| Crystal | Symmetry | Method | Result |
|---|---|---|---|
| Hf3AuAl3Si2 | P-62m, no. 189 | DFT (PBEsol) | calculated band gap 0.00 eV |
| Eu2Pd3 | Immm | BEEF-vdW | density of states within about 0.2 eV of the Fermi level 3.823 states/eV per atom; spin polarisation near the Fermi level 92.10 %; largest spin moment on one atom 6.602 μB |